Simulation summary

compound & space group & functional & remark & result \\
\hline
RbLiHgF4 & P21/m & r²SCAN & - & hole effective mass along b 17 m₀; hole effective mass at 3° from the normal to the ab plane 36 m₀ \\
Co₃TaTi₂ & Imma & r²SCAN & - & mean Ti Bader volume 9.9 Å^3; mean Ta Bader volume 15.1 Å^3; mean Co Bader volume 15.8 Å^3 \\
MgSn(BO3)2 & R-3 & HSE06 & - & theoretical bandgap 5.8 eV \\
Li5PuO6 & C2/m & r²SCAN & - & E_form -2.4 eV per atom \\
CsDySe₃Zn & Cmcm & r²SCAN+rVV10 & - & Cs 5p orbital occupancy per atom 6.0; mean energy of the filled cesium 5p states measured from the valence band edge -7.94 eV; Dy 5d orbital occupancy per atom 1.9; Zn 3d orbital occupancy per atom 10; mean energy of the filled zinc 3d states measured from the valence band edge -6.43 eV; Se 4p orbital occupancy per atom 4.9 \\
Pa₂Rb₃Se₆U & C2/m & r²SCAN+rVV10 & - & atomic volume 31 Å3/atom \\
As₂Sc₄SeTe & P2/m & r²SCAN & - & product of resistivity and electron mean free path along the least favourable axis 27.9 ×10⁻¹⁶ Ω m² \\
AuZn₄ & I4/m & r²SCAN & - & product of resistivity and electron mean free path along the least favourable axis 10.3 ×10⁻¹⁶ Ω m² \\
Y8BSe4S3 & R-3m & r²SCAN & - & width of the hyperbolic frequency range 0.00 eV; average interband ε₂ between 800 and 2500 nm 18 \\
Au₄Si & Im3̄m & r²SCAN & - & Au–Si nearest-neighbor distance 2.50 Å \\
Cu₂GaRh & P4/mmm & r²SCAN & - & elastic shear modulus 76.7 GPa; elastic modulus (E) 202 GPa; Poisson ratio 0.32; crystal density 9.84 g/cc; bulk modulus B 182 GPa; Ranganathan–Ostoja-Starzewski anisotropy index 0.91 \\
Ba2BN2Br & R-3m & r²SCAN & - & r²SCAN bandgap excluding SOC 2.67 eV \\
Ge₂Rh₂Y & I4/mmm & r²SCAN & - & mean Y Bader volume 15.5 Å^3; mean Rh Bader volume 18.8 Å^3; mean Ge Bader volume 17.0 Å^3 \\
Sr3Ag2Al4 & C2/m & r²SCAN & - & ε_2 at 3 eV excluding the intraband (Drude) term 8.1; ε_2 at 5 eV excluding the intraband (Drude) term 3.4 \\
HfZn2Ga5 & C2/m & r²SCAN & - & Hf 5d orbital occupancy per atom 3.3; centre of gravity of the occupied Hf 5d states with respect to the Fermi energy -2.70 eV; Zn 3d orbital occupancy per atom 10; centre of gravity of the occupied Zn 3d states with respect to the Fermi energy -7.70 eV; Ga 4s orbital occupancy per atom 1.1; centre of gravity of the occupied Ga 4s states with respect to the Fermi energy -6.42 eV \\
NiPt₄Rh₅ & P4/mmm & r²SCAN & metallic, and in good metals electrons carry most of the heat & B/G 2.26; longitudinal wave speed c_L 5.06 km s⁻¹; transverse wave speed c_T 2.67 km s⁻¹; Debye velocity 2.98 km s⁻¹; Debye temp. 367 K; minimum lattice thermal conductivity 0.99 W m⁻¹ K⁻¹ \\
Ca2GaRhO5 & Cmc21 & r²SCAN & - & principal EFG component V_zz at the Ga site -6.05 ×10²¹ V/m²; Ga quadrupolar asymmetry parameter η_Q 0.83; Ga NQCC (absolute value) 25.0 MHz; highest Ga NQR frequency 13.8 MHz; principal EFG component V_zz at the Rh site -2.36 ×10²¹ V/m²; Rh quadrupolar asymmetry parameter η_Q 0.17 \\
Cu₄Ge₄U₃ & Immm & r²SCAN & - & product of resistivity and electron mean free path along the least favourable axis 71.0 ×10⁻¹⁶ Ω m² \\
Ru₃Si₂W & P4/mmm & r²SCAN & - & B_0 303 GPa \\
BaI₂·2H₂O & C2/c & r²SCAN & - & elastic stiffness constant C11 40.9 GPa; elastic stiffness constant C12 19.3 GPa; elastic stiffness constant C13 14.4 GPa; elastic stiffness constant C22 34.6 GPa; elastic stiffness constant C23 15.8 GPa; elastic stiffness constant C33 39.9 GPa \\
CuLa₄Rh₃ & Pmm2 & r²SCAN & - & La 5d orbital occupancy per atom 2.1; centre of gravity of the occupied La 5d states with respect to the Fermi energy -2.18 eV; La 4f orbital occupancy per atom 0.2; centre of gravity of the occupied La 4f states with respect to the Fermi energy -1.87 eV; Rh 4d orbital occupancy per atom 8.4; centre of gravity of the occupied Rh 4d states with respect to the Fermi energy -2.27 eV \\
rock salt lutetium monotelluride & Fm3̄m & r²SCAN+rVV10 & metallic, and in good metals electrons carry most of the heat & B/G 3.09; longitudinal wave speed c_L 3.39 km s⁻¹; transverse wave speed c_T 1.61 km s⁻¹; Debye velocity 1.82 km s⁻¹; Debye temp. 180 K; minimum lattice thermal conductivity 0.41 W m⁻¹ K⁻¹ \\
TaVO4 & C2/m & r²SCAN+U & - & B_0 189 GPa \\
dicesium sodium hexacyanocobaltate & P2₁/c & r²SCAN with spin–orbit coupling & - & spin splitting of the valence band 0.00 meV; spin-splitting coefficient α_VB 0.00 eV Å; SOC-induced conduction-band spin splitting 0.00 meV; conduction-band spin-splitting constant α 0.00 eV Å \\